First-principles data

Within r2SCAN+rVV10, Cs2TlCd2Br7 (I4/mmm, tetragonal) is found to have an enthalpy of formation of -1.4 eV per atom.

Fe2Co5 (R-3m, rhombohedral) was studied in r2SCAN meta-GGA, where its enthalpy of formation equals -0.1 eV per atom.